Q: What does DFT-PBEsol give for the (10-10) face of BaNbS3 (P63/mmc, no. 194)?
A: The work function is 3.45 eV.

Q: What does DFT-r2SCAN give for the (210) face of La3GaC (Pm-3m, no. 221)?
A: The work function is 2.50 eV.

Task: estimate the DFT-r2SCAN result for the (10-12) surface of W5N6 (P63/mcm).
Answer: work function 4.00 eV

Task: estimate the DFT-r2SCAN result for the (010) face of Ho2InSe (Cmcm, no. 63).
Answer: work function 2.99 eV

Task: estimate the DFT-r2SCAN result for the (110) face of koutekite (Cu5As2).
Answer: work function 5.05 eV

Task: estimate the DFT-r2SCAN result for the (001) face of Ni2Ir (Immm, no. 71).
Answer: work function 4.60 eV

Q: What does r²SCAN+rVV10 give for the (11-20) face of Nb2PtAl3 (P63/mmc, no. 194)?
A: The work function is 4.15 eV.

Q: What does DFT-r2SCAN give for the (211) face of PrRh2Zn4 (P42/mnm, no. 136)?
A: The work function is 3.97 eV.

Q: What does r²SCAN+rVV10 give for the (331) face of MgNi2 (Fd-3m, no. 227)?
A: The work function is 3.98 eV.

Task: estimate the r²SCAN+rVV10 result for the (01-18) face of η-Hf3N2 (R-3m, no. 166).
Answer: work function 2.85 eV

Q: What does DFT-r2SCAN give for the (114) face of Pd5InAl2 (I4/mmm, no. 139)?
A: The work function is 4.74 eV.

Q: What does r²SCAN+rVV10 give for the (110) face of Mn2VGe (Fm-3m, no. 225)?
A: The work function is 4.51 eV.

Task: estimate the DFT-r2SCAN result for the (211) face of ZrWMo (Imma, no. 74).
Answer: work function 3.92 eV

Q: What does r²SCAN+rVV10 give for the (001) face of Eu2Y (I4/mmm, no. 139)?
A: The work function is 2.81 eV.

Task: estimate the DFT-r2SCAN result for the (21-37) surface of Co3Ru4 (R-3m).
Answer: work function 4.63 eV

Task: estimate the DFT-r2SCAN result for the (10-12) face of CeIr3B2 (P6/mmm, no. 191).
Answer: work function 3.90 eV

Q: What does DFT-r2SCAN give for the (111) face of SrIr2 (Fd-3m, no. 227)?
A: The work function is 2.41 eV.

Q: What does DFT-r2SCAN give for the (301) face of Ta4Nb4Mo (I4/mmm, no. 139)?
A: The work function is 4.66 eV.

Task: estimate the r²SCAN+rVV10 result for the (10-1) face of Sc5S6 (C2/m, no. 12).
Answer: work function 3.22 eV

Task: estimate the r²SCAN+rVV10 result for the (110) face of Mg (P4132, no. 213).
Answer: work function 3.75 eV
Measurements on Mg (P63/mmc) find a work function of 3.68 eV (polycrystal, photoelectric).

Q: What does DFT-r2SCAN give for the (101) surface of YPtGa (Pnma)?
A: The work function is 3.24 eV.

Task: estimate the DFT-r2SCAN result for the (111) face of TaW2 (Fmmm, no. 69).
Answer: work function 4.43 eV

Task: estimate the DFT-r2SCAN result for the (100) face of GaHf6N3 (P21/m, no. 11).
Answer: work function 3.87 eV

Task: estimate the DFT-r2SCAN result for the (102) face of TbFe2GeN (Cmcm, no. 63).
Answer: work function 3.86 eV

Task: estimate the DFT-r2SCAN result for the (11-24) face of TaBeB (P63/mmc, no. 194).
Answer: work function 4.53 eV

Task: estimate the DFT-r2SCAN result for the (103) face of CaZr2Ir2 (I4/mmm, no. 139).
Answer: work function 3.16 eV

Task: estimate the DFT-r2SCAN result for the (112) face of DyPdIn5 (P4/mmm, no. 123).
Answer: work function 4.15 eV

Task: estimate the DFT-r2SCAN result for the (310) surface of Zr4PdGa (I422).
Answer: work function 3.79 eV

Task: estimate the DFT-r2SCAN result for the (211) face of Ti3Zn2O (P4132, no. 213).
Answer: work function 3.66 eV

Q: What does DFT-r2SCAN give for the (012) face of Sr2CuSi3 (Fmmm, no. 69)?
A: The work function is 3.36 eV.

Q: What does DFT-r2SCAN give for the (201) face of Hf2Nb2C3 (C2/m, no. 12)?
A: The work function is 3.52 eV.

Q: What does DFT (LDA) give for the (011) face of Ba4BiS2 (Cmcm, no. 63)?
A: The work function is 2.16 eV.